Calculated properties

## monoclinic TaHfZr2C2N2 (C2/m, no. 12), at the lattice parameters of Ti2HfTaC2N2
r2SCAN results
mean distance to the nearest neighbour: 2.180 Å
mean distance from the Zr site to its 6 nearest neighbours: 2.224 Å

## hcp Ru (P63/mmc)
PET-OMat-S (machine-learned potential) results
remark: without LO-TO splitting
highest zone-center phonon: 246 cm⁻¹

## orthorhombic Al4CuCo5WTi (Pmmm, no. 47)
MACE-MPA-0 (machine-learned potential) results
bulk modulus: 195 GPa

## monoclinic Zr2SOH2Br2 (Pm, no. 6), sheared by +3.6% between the [100] and [010] axes
r2SCAN+D3(BJ) results
calculated band gap: 2.66 eV

## Hf4C3N (Cmmm)
PBEsol results
volume: 12.0 Å³ per atom

## trigonal Co2ZrLaGe2 (P-3m1, no. 164)
MACE-MPA-0 (machine-learned potential) results
bulk modulus: 105 GPa

## BSe (P-3m1)
SCAN+rVV10 results
volume: 16.6 Å³ per atom

## monoclinic In2K2S3Te (C2, no. 5), (010)-plane biaxial strain: -1%
HSE06 results
calculated smallest direct gap: 2.806 eV
energy relative to the unstrained cell: 0.910 meV/atom
mean in-plane stress, positive in tension: -0.424 GPa

## C4H4FN3O (P21/c), at 2 GPa
r2SCAN+D3(BJ) results
calculated smallest direct gap: 3.500 eV

## orthorhombic Cu2La2O5 (Pbam, no. 55), (001)-plane biaxial strain: +1.2%
r2SCAN results
longest distance from Cu to its first shell of neighbours: 1.961 Å
strain normal to the (001) plane: -0.770 %

## tetragonal SnTi7 (I4/mmm, no. 139)
MACE-MPA-0 (machine-learned potential) results
bulk modulus: 102 GPa

## MgAl2O4 (Cmcm), +2.4% biaxial strain in the (001) plane
PBEsol results
energy relative to the unstrained cell: 13.03 meV/atom
mean in-plane stress, positive in tension: 9.758 GPa

## monoclinic AuSb3O6 (P2/m, no. 10), pressure: 5 GPa
r2SCANh results
calculated smallest direct gap: 1.451 eV

## hexagonal In2AuIrCd4 (P-6m2, no. 187)
r2SCAN results
remark: doubtful
lattice constant c: 8.837 Å

## hexagonal Nb3MnSi2Sn2 (P-6m2, no. 187)
r2SCAN results
magnetic moment: 0.28 μB per atom

## CdHgSSe (Ima2)
Stillinger-Weber (force field) results
volume: 26.4 Å³ per atom

## Nb2MoIr3Co6 (Pmmm), +1.2% biaxial strain in the (001) plane
PBEsol results
density of states within about 0.4 eV of the Fermi level: 0.866 states/eV per atom
spin polarisation near the Fermi level: -2.30 %
largest spin moment on one atom: 0.167 μB
energy relative to the unstrained cell: 5.072 meV/atom
mean in-plane stress, positive in tension: 5.346 GPa

## tetragonal NiLaO2 (P4/mmm, no. 123), ε_[001] = +1.6%, uniaxial
r2SCAN results
volume: 13.3 Å³ per atom

## orthorhombic Hg3Mg2SeSTe3 (C222_1, no. 20)
GLLB-SC results
electron effective mass: 0.10 electron masses

## monoclinic C5H11NO2 (P2_1/c, no. 14), pressure: 6 GPa
MACE-MPA-0+D3(BJ) (machine-learned potential) results
remark: without LO-TO splitting
highest zone-center phonon: 3429 cm⁻¹

## cubic SnPb3O (Pm-3m, no. 221)
MACE-MPA-0 (machine-learned potential) results
bulk modulus: 64 GPa

## trigonal In9BiNi5 (P31m, no. 157)
PET-OMat-S (machine-learned potential) results
remark: without LO-TO splitting
highest zone-center phonon: 206 cm⁻¹

## orthorhombic PtPd (Amm2, no. 38), at the lattice parameters of NiPt
r2SCAN results
density of states within about 0.2 eV of the Fermi level: 1.676 states/eV per atom

## NiAs-type ScTe (P63/mmc)
LDA results
volume: 23.9 Å³ per atom

## tetragonal Ni6SiGe (P4/mmm, no. 123), ε_[100] = -2%, uniaxial
OFR2 results
volume: 10.6 Å³ per atom

## trigonal Pb2Ba (P-3m1, no. 164)
PBEsol+D3(BJ) results
formation energy: -0.51 eV per atom

## orthorhombic C4H10N2O2 (Pnma, no. 62)
rVV10 results
hole mass (harmonic mean over directions): 3.110 m_e

## orthorhombic C2H4S2 (Pna2_1, no. 33)
rVV10 results
volume: 13.5 Å³ per atom

## cubic MoRb4S4 (P-43m, no. 215)
r2SCAN results
remark: without LO-TO splitting
highest zone-center phonon: 367 cm⁻¹

## monoclinic Al5Cu3 (C2/m, no. 12)
PBEsol results
volume: 14.1 Å³ per atom

## FeCo2B (Pnma)
SOGGA results
magnetic moment: 1.12 μB per atom

## rhombohedral Sb3AsN12 (R3m, no. 160)
rev-vdW-DF2 results
volume: 16.4 Å³ per atom